With transition-state theory on rev-vdW-DF2//r2SCAN+rVV10, we obtain for the reaction O-H* + Hf(MeCp)2Me(OMe) → O-Hf(MeCp)2(OMe)* + CH4 (Hf(MeCp)2Me(OMe) = methoxo(methyl)bis(methylcyclopentadienyl)hafnium) at a full inhibitor layer of bis(dimethylamino)dimethylsilane (bound by SiMe2(NMe2)2 + H* → SiC4H12N* + C2H7N; 1.7 per nm²) on amorphous HfO₂ with 6.7 OH per 100 Å² of surface (1.19 nm² cell, gas at 10 Pa) (remark: not checked against measurements; a surface atom is drawn up, over an unknown barrier; an unconfirmed saddle; one patch of a glass that a learned potential made; the separated products may be too high; with estimated vibrations) a log10 of the net rate per site in s⁻¹ at 150 °C, ignoring competing reactions of -23.0, a log10 of the net rate per site in s⁻¹ at 250 °C, ignoring competing reactions of -19.5 and a log10 of the net rate per site in s⁻¹ at 350 °C, ignoring competing reactions of -17.2.
Calculations on the reaction C6H5S* + H* → PhSH at a full inhibitor layer of benzenethiol (bound by PhSH + NH2* → C6H5S* + NH3; 3.4 per nm²) on amorphous Si₃N₄ film surface with NH₂ and NH site densities of 4.3 and 4.3 nm⁻², respectively (1.16 nm² cell) with transition-state theory on rev-vdW-DF2//r2SCAN+rVV10 (remark: r2SCAN+rVV10 missed its lab check on layers' densities and losses; from a constrained structure, not a true saddle; its edge-sharing tetrahedra may be unusually reactive; one patch of a glass that a learned potential made; the loss may only thin the layer; the slab has a lower form; with estimated vibrations) yield a log10 of the net rate per site in s⁻¹ at 150 °C, ignoring competing reactions of -21.7, a log10 of the net rate per site in s⁻¹ at 250 °C, ignoring competing reactions of -14.0, a log10 of the net rate per site in s⁻¹ at 350 °C, ignoring competing reactions of -9.0 and a log10 of the net rate per site in s⁻¹ at 450 °C, ignoring competing reactions of -5.6.
Calculations on the reaction O-H* + Hf(NMe2)4 → O-Hf(NMe2)3* + HNMe2 (Hf(NMe2)4 = tetrakis(dimethylamido)hafnium) at a full inhibitor layer of 1,3-dimethylimidazol-2-ylidene (bound by IMe + H* → C5H9N2*; 0.7 per nm²) on amorphous SiO2 with 4.1 OH per nm² (1.45 nm² cell, gas at 10 Pa) with transition-state theory on HSE06-D3(BJ)//r2SCAN+rVV10 (remark: not checked against measurements; from a constrained structure, not a true saddle; one patch of a glass that a learned potential made; the slab has a lower form; with estimated vibrations) yield a log10 of the net rate per site in s⁻¹ at 150 °C, ignoring competing reactions of 1.6, a log10 of the net rate per site in s⁻¹ at 250 °C, ignoring competing reactions of 0.2 and a log10 of the net rate per site in s⁻¹ at 350 °C, ignoring competing reactions of -0.7.
Calculations on the reaction [C4H9O3P]H* + MoOCl4 → [C4H9O3P]MoOCl3* + HCl at a full inhibitor layer of butylphosphonic acid (bound by BuPO3H2 + OH* → PC4H10O3* + H2O; 5.4 per nm²), less one molecule per cell, on amorphous Al₂O₃ with 7.2 OH per 100 Å² of surface (1.11 nm² cell, gas at 10 Pa) with transition-state theory on HSE06-D3(BJ)//r2SCAN+rVV10 (remark: not checked against measurements; a chelated product may be lower; one patch of a glass that a learned potential made; the reference layer relaxed to a lower form; the slab has a lower form; with estimated vibrations) yield a log10 of the net rate per site in s⁻¹ at 250 °C, ignoring competing reactions of -3.7, a log10 of the net rate per site in s⁻¹ at 400 °C, ignoring competing reactions of -3.1 and a log10 of the net rate per site in s⁻¹ at 550 °C, ignoring competing reactions of -2.6.
With transition-state theory on r2SCAN+rVV10, we obtain for the reaction O-H* + Hf(NMe2)4 → O-Hf(NMe2)3* + HNMe2 (Hf(NMe2)4 = tetrakis(dimethylamido)hafnium) at a full inhibitor layer of (dimethylamino)trimethylsilane (bound by SiMe3(NMe2) + H* → SiC3H9* + C2H7N; 3.4 per nm²) on amorphous InGaZnO4 with 6.9 OH per nm² (1.16 nm² cell, gas at 10 Pa) (remark: not checked against measurements; a surface atom is drawn up, over an unknown barrier; an unconfirmed saddle; one patch of a glass that a learned potential made; the slab has a lower form; with estimated vibrations) a log10 of the net rate per site in s⁻¹ at 150 °C, ignoring competing reactions of -27.9, a log10 of the net rate per site in s⁻¹ at 250 °C, ignoring competing reactions of -23.6 and a log10 of the net rate per site in s⁻¹ at 350 °C, ignoring competing reactions of -20.7.
Calculations on the reaction Ru(dmbd)(CO)3 → Ru(dmbd)(CO)2* + CO* (Ru(dmbd)(CO)3 = tricarbonyl(2,3-dimethylbutadiene)ruthenium) at a full inhibitor layer of aniline (bound by aniline → C6H6N* + ½ H2; 4.5 per nm²) on TiN(100) (clean surface) (1.78 nm² cell, gas at 10 Pa) with transition-state theory on r2SCAN+rVV10 (remark: not checked against measurements; from a constrained structure, not a true saddle; its electronic state is in doubt; the final products' energy is unknown; the inhibitors move aside, over an unknown barrier; with estimated vibrations) yield a log10 of the net rate per site in s⁻¹ at 150 °C, ignoring competing reactions of -43.2, a log10 of the net rate per site in s⁻¹ at 250 °C, ignoring competing reactions of -35.5 and a log10 of the net rate per site in s⁻¹ at 350 °C, ignoring competing reactions of -30.2.
With transition-state theory on r2SCAN+rVV10, we obtain for the reaction MoO2Cl2 → MoOCl2* + O* at a full inhibitor layer of acetic acid (bound by AcOH → C2H3O* + O* + ½ H2; 3.9 per nm²) on clean (110) facet of Mo (1.54 nm² cell, gas at 10 Pa) (remark: not checked against measurements; its electronic state is in doubt; the product can fall back, so it assumes a further step that takes 1 s; with estimated vibrations) a log10 of the net rate per site in s⁻¹ at 250 °C, ignoring competing reactions of 4.2, a log10 of the net rate per site in s⁻¹ at 400 °C, ignoring competing reactions of 3.8 and a log10 of the net rate per site in s⁻¹ at 550 °C, ignoring competing reactions of 1.7.
With transition-state theory on r2SCAN+rVV10, we obtain for the reaction HfCl4 → HfCl3* + Cl* at a full inhibitor layer of dichlorodimethylsilane (bound by SiMe2Cl2 → SiC2H6* + 2 Cl*; 2.0 per nm²), less one molecule per cell, on clean (110) facet of W (1.48 nm² cell, gas at 10 Pa) (remark: not checked against measurements; from a constrained structure, not a true saddle; the inhibitors move aside, over an unknown barrier; the product can fall back, so it assumes a further step that takes 1 s; with estimated vibrations) a log10 of the net rate per site in s⁻¹ at 150 °C, ignoring competing reactions of -2.1, a log10 of the net rate per site in s⁻¹ at 250 °C, ignoring competing reactions of -1.6 and a log10 of the net rate per site in s⁻¹ at 350 °C, ignoring competing reactions of -1.3.
Calculations on the reaction Ru(cymene)(chd) → Ru(cymene)* + chd (Ru(cymene)(chd) = (1,3-cyclohexadiene)(p-cymene)ruthenium) on AlN(0001) with 0.75 ML NH₂ + 0.25 ML NH₃ on the surface Al atoms (1.00 nm² cell, gas at 10 Pa) with transition-state theory on r2SCAN+rVV10 (remark: this method missed its lab check on sticking probabilities; a lower path may exist; an upper limit; crowded by its periodic images; from a constrained structure, not a true saddle; the polar slab has an unscreened field; with estimated vibrations) yield a log10 of the net rate per site in s⁻¹ at 150 °C, ignoring competing reactions of -27.4, a log10 of the net rate per site in s⁻¹ at 250 °C, ignoring competing reactions of -22.5, a log10 of the net rate per site in s⁻¹ at 350 °C, ignoring competing reactions of -19.2 and a log10 of the net rate per site in s⁻¹ at 450 °C, ignoring competing reactions of -16.8.
Calculations on the reaction Ru(EtCp)(NC4H4) → Ru(EtCp)* + NC4H4* (Ru(EtCp)(NC4H4) = (ethylcyclopentadienyl)(pyrrolyl)ruthenium) at a full inhibitor layer of (dimethylamino)trimethylsilane (bound by SiMe3(NMe2) → SiC5H14N* + ½ H2; 1.9 per nm²), less one molecule per cell, on clean (0001) facet of Ru (1.57 nm² cell, gas at 10 Pa) with transition-state theory on r2SCAN+rVV10 (remark: not checked against measurements; from a constrained structure, not a true saddle; the product can fall back, so it assumes a further step that takes 1 s; with estimated vibrations) yield a log10 of the net rate per site in s⁻¹ at 150 °C, ignoring competing reactions of 1.0, a log10 of the net rate per site in s⁻¹ at 250 °C, ignoring competing reactions of 1.0 and a log10 of the net rate per site in s⁻¹ at 350 °C, ignoring competing reactions of 1.0.
Calculations on the reaction Si-H* + Hacac → Si-acac* + H2 (Hacac = acetylacetone (enol)) on H-capped silicon (100)-(2×1) surface, one H on each atom of the dimers (1.18 nm² cell, gas at 10 Pa) with transition-state theory on rev-vdW-DF2//r2SCAN+rVV10 (remark: this method missed its lab check on sticking probabilities; a higher saddle may lie on the way) yield a log10 of the net rate per site in s⁻¹ at 150 °C, ignoring competing reactions of -10.9, a log10 of the net rate per site in s⁻¹ at 250 °C, ignoring competing reactions of -8.9, a log10 of the net rate per site in s⁻¹ at 350 °C, ignoring competing reactions of -7.6 and a log10 of the net rate per site in s⁻¹ at 450 °C, ignoring competing reactions of -6.5.
With transition-state theory on HSE06-D3(BJ)//r2SCAN+rVV10, we obtain for the reaction O-[C6H11]* + Hf(NMe2)4 → O-Hf(NMe2)3* + [C6H11]NMe2 (Hf(NMe2)4 = tetrakis(dimethylamido)hafnium) at a full inhibitor layer of 3-hexyne (bound by hexyne + H* → C6H11*; 2.8 per nm²) on Cu₂O(100) with bridging OH at an areal density of 5.6/nm², standing in for copper's native oxide (1.43 nm² cell, gas at 10 Pa) (remark: not checked against measurements; a higher saddle may lie on the way; from a constrained structure, not a true saddle; with estimated vibrations) a log10 of the net rate per site in s⁻¹ at 150 °C, ignoring competing reactions of -41.4, a log10 of the net rate per site in s⁻¹ at 250 °C, ignoring competing reactions of -34.5 and a log10 of the net rate per site in s⁻¹ at 350 °C, ignoring competing reactions of -29.8.
With transition-state theory on r2SCAN+rVV10, we obtain for the reaction [C4H9O3P]H* + MoCl5 → [C4H9O3P]MoCl4* + HCl at a full inhibitor layer of butylphosphonic acid (bound by BuPO3H2 → PC4H10O3* + H*; 3.8 per nm²) on clean (001) surface of C54-type TiSi₂ (1.57 nm² cell, gas at 10 Pa) (remark: not checked against measurements; each molecule is taken to wait as the bound ion; from a constrained structure, not a true saddle; the adsorbed precursor is ionized, so this holds only at about one per cell; the constraint may raise the top; the products lie above the transition state; the separated products may be too high; the slab has a lower form; with estimated vibrations) a log10 of the net rate per site in s⁻¹ at 250 °C, ignoring competing reactions of -3.3, a log10 of the net rate per site in s⁻¹ at 400 °C, ignoring competing reactions of -0.1 and a log10 of the net rate per site in s⁻¹ at 550 °C, ignoring competing reactions of 1.2.
Calculations on the reaction [C5H4N]* + Ru(tmm)(CO)3 → [C5H4N]Ru(tmm)(CO)2* + CO (Ru(tmm)(CO)3 = tricarbonyl(trimethylenemethane)ruthenium) at a full inhibitor layer of pyridine (bound by pyridine → C5H4N* + ½ H2; 4.7 per nm²) on clean (111) facet of Cu (1.48 nm² cell, gas at 10 Pa) with transition-state theory on optB88-vdW//r2SCAN+rVV10 (remark: not checked against measurements; from a constrained structure, not a true saddle; the final products' energy is unknown; with estimated vibrations) yield a log10 of the net rate per site in s⁻¹ at 150 °C, ignoring competing reactions of -28.8, a log10 of the net rate per site in s⁻¹ at 250 °C, ignoring competing reactions of -23.4 and a log10 of the net rate per site in s⁻¹ at 350 °C, ignoring competing reactions of -19.7.
With transition-state theory on HSE06-D3(BJ)//r2SCAN+rVV10, we obtain for the reaction O-H* + RuO4 → O-RuO3(OH)* on hydroxylated m-ZrO₂(1̄11) surface (4.5 bridging OH/nm²) (1.33 nm² cell, gas at 10 Pa) (remark: r2SCAN+rVV10 missed its lab check on sticking probabilities; includes a rearrangement of the surface; other bonds change too; the product can fall back, so it assumes a further step that takes 1 s) a log10 of the net rate per site in s⁻¹ at 150 °C, ignoring competing reactions of -2.0, a log10 of the net rate per site in s⁻¹ at 250 °C, ignoring competing reactions of -3.0, a log10 of the net rate per site in s⁻¹ at 350 °C, ignoring competing reactions of -4.6 and a log10 of the net rate per site in s⁻¹ at 450 °C, ignoring competing reactions of -5.7.
Calculations on the reaction Mo(CO)5* + H2 → Mo(CO)4(H2)* + CO on amorphous MoO3 with 4.1 OH per nm² (a model of molybdenum's native oxide), carrying the product of Mo(CO)6 → Mo(CO)5* + CO (1.46 nm² cell, gas at 10 Pa) with transition-state theory on r2SCAN+rVV10 (remark: not checked against measurements; from a constrained structure, not a true saddle; its electronic state is in doubt; one patch of a glass that a learned potential made; the precursor's own reaction is doubtful; with estimated vibrations) yield a log10 of the net rate per site in s⁻¹ at 150 °C, ignoring competing reactions of -12.6, a log10 of the net rate per site in s⁻¹ at 250 °C, ignoring competing reactions of -9.4, a log10 of the net rate per site in s⁻¹ at 350 °C, ignoring competing reactions of -7.3 and a log10 of the net rate per site in s⁻¹ at 450 °C, ignoring competing reactions of -5.7.